Calculated properties

| crystal | space group | case | functional | result |
|---|---|---|---|---|
| monoclinic K2NaTlZn6O8 | #4 | temperature: 300 | Boltzmann equation in r²SCAN | r2SCAN BTE lattice thermal conductivity at 300 K, averaged over x, y and z 1.11 W m-1 K-1; lattice thermal conductivity along the least conductive direction at 300 K (BTE, r2SCAN) 0.83 W m-1 K-1; lattice thermal conductivity anisotropy ratio κ_max/κ_min at 300 K (BTE, r2SCAN) 1.67; r2SCAN average phonon linewidth-to-frequency ratio at 300 K 4.1 %; relative coherence contribution to the lattice thermal conductivity at 300 K (r2SCAN) 42 % |
| gamma-tellurium dioxide (310) | - | - | r2SCAN | γ_surf 0.41 J/m^2 |
| tetragonal BiHfTi2O8 | #111 | gap: G0W0 | the Bethe-Salpeter equation (on r²SCAN's bands) | lowest singlet exciton binding energy from the Bethe–Salpeter equation 0.384 eV; energy of the first bright exciton relative to the lowest singlet 0.000 meV; energy of the first non-dark singlet exciton relative to the lowest singlet 0.000 meV; total oscillator strength density of the lowest-lying bright exciton 0.59 per nm³; first bright exciton's oscillator strength in its most strongly absorbed polarisation 0.9 per nm³; singlet–triplet exchange splitting of the lowest exciton 75.9 meV |
| orthorhombic sodium ditungstate | #64 | - | r2SCAN | ion-clamped dielectric constant (r²SCAN) 3.09 |